Task: estimate the PBEsol on rescaled r2SCAN geometries result for a freestanding 1.13 nm thick membrane with (110) surface orientation, made of cubic CoSi₂ (Fm-3m) (6 atomic planes, ordered array of 5 H adatoms per nm² on the upper surface).
Answer: Fermi-level DOS normalized per conductor atom 0.421 states/(eV atom)

Task: estimate the r2SCAN on PBEsol geometries result for randomly distributed substitutional Nb on Al sites in cubic AlNb₃ (Pm-3n) (25% of Al sites, equivalent to 6.2 per 100 total lattice sites).
Answer: DOS at E_F 1.1 states/(eV atom)

Q: What does r2SCAN give for a free-standing wire, 0.76 nm across and running along [001], of orthorhombic Ni₂Si (Pnma) (30 atoms per unit cell, composition Ni₂₀Si₁₀) (remark: magnetic here, unlike the bulk, perhaps spuriously)?
A: The DOS at E_F is 0.452 states/(eV atom).

Q: What does PBEsol + non-self-consistent spin-orbit coupling on rescaled r2SCAN geometries give for a free-standing wire, 0.74 nm across and running along [10-10], of trigonal Al₃Pd₂ (P-3m1) (20 atoms per unit cell, composition Al₁₂Pd₈) (remark: partly reconstructed from the ideal cut; a lower structure may have been missed)?
A: The DOS at E_F is 0.510 states/(eV atom).

Task: estimate the r2SCAN result for a freestanding 0.89 nm thick membrane with (001) surface orientation, made of orthorhombic AlCu₃ (Pmmn) (a shorter than b, 8 atomic layers, Al/Cu-terminated on both faces, cut 0.77 Å above the next Cu layer).
Answer: DOS at E_F 0.260 states/(eV atom)

Q: What does RPBE on rescaled r2SCAN geometries give for a freestanding 1.06 nm thick membrane with (110) surface orientation, made of cubic AlOs (Pm-3m) (5-layer slab)?
A: The DOS at E_F is 0.973 states/(eV atom).

Q: What does RPBE on rescaled r2SCAN geometries give for a free-standing wire, 1.27 nm across and running along [001], of tetragonal AlTi (P4/mmm) (indices of the four-atom cell, 32 atoms per repeat, Al₁₆Ti₁₆)?
A: The DOS at E_F is 1.06 states/(eV atom).

Task: estimate the PBEsol on rescaled r2SCAN geometries result for a free-standing wire, 0.56 nm across and running along [2-1-10], of trigonal Al₃Cu₂ (P-3m1) (7 atoms per unit cell, composition Al₄Cu₃).
Answer: DOS at E_F 0.287 states/(eV atom)

Task: estimate the RPBE on rescaled r2SCAN geometries result for a free-standing 0.94 nm diameter [001] nanowire of Al3Hf (I4/mmm) (D022 structure, 36 atoms per repeat, as Al27Hf9) (remark: partly reconstructed from the ideal cut; a lower structure may have been missed).
Answer: DOS at E_F 0.548 states/(eV atom)

Q: What does RPBE on rescaled r2SCAN geometries give for a freestanding 0.64 nm thick membrane with (11-20) surface orientation, made of hexagonal Al₃Ir (P6₃/mmc) (3-layer slab)?
A: The DOS at E_F is 0.385 states/(eV atom).

Q: What does LDA on PBEsol geometries give for randomly distributed substitutional Ta on Sc sites in cubic Al₃Sc (Pm-3m) (12% of Sc sites, equivalent to 2.9 per 100 total lattice sites)?
A: The DOS at E_F is 0.34 states/(eV atom).

Task: estimate the PBEsol result for randomly distributed substitutional F on W sites in cubic W (Im-3m) (3.0 for every 100 atomic sites of the perfect crystal) (remark: many defects may have changed form on relaxing).
Answer: DOS at E_F 0.46 states/(eV atom)

Q: What does PBEsol give for randomly distributed substitutional Br on Ta sites in cubic Ta (Im-3m) (3.0 for every 100 atomic sites of the perfect crystal)?
A: The DOS at E_F is 1.2 states/(eV atom).

Q: What does LDA on PBEsol geometries give for non-crystalline Mo₆₀N₁₅O₂₅ (from a melt-quench simulation) (remark: a learned potential made the glass)?
A: The density of states at the Fermi energy N(E_F) is 0.50 states/(eV atom).

Task: estimate the r2SCAN on PBEsol geometries result for randomly distributed substitutional Zn on Cu sites in cubic Cu (Fm-3m) (25.0 for every 100 atomic sites of the perfect crystal).
Answer: DOS at E_F 0.28 states/(eV atom)

Q: What does r2SCAN give for a freestanding 0.75 nm thick membrane with (101) surface orientation, made of tetragonal Al₂Cu (I4/mcm) (12-atomic-layer slab, Al-terminated on both sides, unrelaxed spacing of 0.34 Å to the subsurface Cu layer, ordered F adlayer of 4.3 atoms/nm² on the top surface)?
A: The Fermi-level DOS normalized per conductor atom is 0.464 states/(eV atom).